Calculated properties

We ran transition-state theory on r²SCAN+rVV10 on the reaction Ge-Se + NH3 → Ge-NH2 + H-Se of one molecule with one Ge-Se bond in amorphous GeSe (at one 2.4 Å bond picked as typical, with the attacked Ge bonded to 2 Se and 2 Ge, and the leaving Se to 2 Ge at an angle of 94° to the bond) (remark: not checked against measurements; a learned potential made the glass; other bonds change too; a higher saddle may lie on the way; no tunnelling or back reaction) and found that its log₁₀(k_0/s⁻¹) at 25 °C, with the zero-point term absorbed into the prefactor k_0 is 15.3, its log10 of the rate constant in s⁻¹ from the pre-reaction complex at 400 °C is 3.2, its lg r at 400 °C (reaction frequency r per bond in s⁻¹, gas uptake equilibrated at 1 bar) is -7.1, its log₁₀(k_0/s⁻¹) at 400 °C, with the zero-point term absorbed into the prefactor k_0 is 14.0, its log10 of the rate constant in s⁻¹ from the pre-reaction complex at 900 °C is 7.4 and its lg r at 900 °C (reaction frequency r per bond in s⁻¹, gas uptake equilibrated at 1 bar) is -1.5.

When an ordered alloy formed by replacing 1 out of every 16 W atoms with Ag in W (tungsten) [Im3̄m] (charge-neutral W₁₅Ag cell with Pm-3m symmetry, uniaxial tensile loading along [100], all other stress components relaxed to zero) is calculated with RPBE, the true tensile stress at 1% strain is 3.14 GPa, the true tensile stress at 2.5% strain is 7.38 GPa, the true tensile stress at 5% strain is 13.2 GPa, the true tensile stress at 7.5% strain is 17.5 GPa, the true tensile stress at 10% strain is 19.5 GPa and the true tensile stress at 12.5% strain is 19.9 GPa.

When the band of the O-H stretch of weakly hydrogen-bonded OH bonded to Si (the lower in wavenumber of 2 such; 3 modes per cell) at the reacting site before the step O-H* + Si(nPr)(OMe)3 → O-Si(OMe)3* + C3H8 on SiO₂(101) (α-cristobalite, 4.9 single silanols/nm²) (cell area 1.6 nm²) is calculated with rev-vdW-DF2, the ⟨d⟩ of the stretching bonds is 0.981 Å.

We ran RPBE ΔSCF on r²SCAN+rVV10 geometries on a C atom (in C4H10Ga; bonded to 2 H, C and Ga; one of 2 alike) of the adsorbed product of the step GaEt3 → GaEt2* + Et* on bare TiN(100) (coverage 0.86 per nm²) (remark: not checked against measurements; the product may have lower forms) and found that its core-level C 1s binding-energy shift (relative to C bonded to 2 H, C and Ga in gaseous GaEt3, after adding the adsorbate-free surface's work function) is -2.65 eV.

When the (As_{N} + Sc_{Ga}) complex in hexagonal gallium(III) nitride (charge +2, spin 1, about Cs symmetry, nucleus: Sc with 4 N at 2.04 to 2.26 Å, 1 As at 2.52 Å and 3 Ga at 2.73 Å, part of the defect, 2.52 Å from the atom with the most spin) is calculated with HSE06 (remark: transition-metal guests' couplings missed their lab check), the ⁴⁵Sc isotropic hfc constant is -11.8 MHz and the axial ⁴⁵Sc HFC parameter b (A_∥ = A_iso + 2b) is -0.74 MHz.

When the (C_{Al} + Ga_{Al}) complex in α-aluminium oxide [R3̄c] (charge 0, spin 1/2, about C1 symmetry, nucleus: O with 4 Al at 1.84 to 1.97 Å, 2.56 Å from the atom with the most spin) is calculated with HSE06 (remark: this charge is never the stable one), the N_p↑ − N_p↓ in the atom's PAW sphere is 0.011 electrons.

We ran r2SCAN on Nbᵢ diffusion in Ta₅N₆ [P6₃/mcm] (remark: not checked against measurements; the ideal crystal is unstable in this method; may be a little too low, as the path may rely on the cell's periodic images) and found that its migration barrier within the (001) plane is 4.09 eV, its upper-bound activation energy for migration in three dimensions is 6.58 eV and its transition-state solution energy of Nb, highest saddle, vs. elemental bulk Nb is 5.51 eV.

We ran r²SCAN on HSE06 geometries on the (F_{O} + Ti_{Zr}) complex in monoclinic zirconium oxide (charge 0, spin 1/2, on the O site with 3 Zr at a mean 2.09 Å, about C1 symmetry, nucleus: Ti with 6 O at 2.03 to 2.27 Å and 1 F at 2.14 Å, part of the defect and with the most spin) (remark: transition-metal guests' couplings missed their lab check; much of the isotropic part may be the PAW potential's error; the orbital term is left out, and may be large; in a test radical the isotropic part was over 25% off the all-electron value) and found that its ⁴⁷Ti isotropic hyperfine coupling constant is 25.2 MHz.

We ran HISS on an O vacancy near the interface of amorphous HfO₂ on monolayer MoS₂ (molecular O₂ reference state, Fermi level at E_v of the MoS₂ monolayer, site bonded to 3 Hf lying 5.0 Å into amorphous HfO₂ from interface 2) (remark: one site in one model; the defect moves or rebonds away from this site; not converged with the cell's size; a lower structure may be missing; not checked against measurements) and found that its E^f (q = +2) is -1.90 eV.

When the Ge_{Al} defect in ordered AlSb₀.₇₅As₀.₂₅ [P4̄3m] (atomically ordered alloy) is calculated with DD-RSH-CAM (remark: a lower state may be missing; a charge may not be stable; this method missed its lab check on levels), the emission linewidth at 300 K for hole capture by the 0 charge state is 0.22 eV.

When an N dangling bond (two Si back-bonds) carrying added H in the interface region of Si₃N₄ on polar Al₀.₂₅Ga₀.₇₅N (d = 5.3 Å into a-Si₃N₄ from the metal-polar (0001) Al₀.₂₅Ga₀.₇₅N interface (#1)) is calculated with HSE06 (remark: one site in one model), the M_tot (spin) for charge state 0 is 0.00 μ_B.

When the aqueous half-reaction [Ti(NH3)(H2O)6]⁴⁺ + e⁻ ⇌ [Ti(NH3)(H2O)5]³⁺ + H2O is calculated with ωB97M-V/SMD//B3LYP-D4 with 12 explicit outer waters (remark: the method's mean absolute error on like measurements is 0.19 V), the standard potential E° vs. SHE is 1.20 V.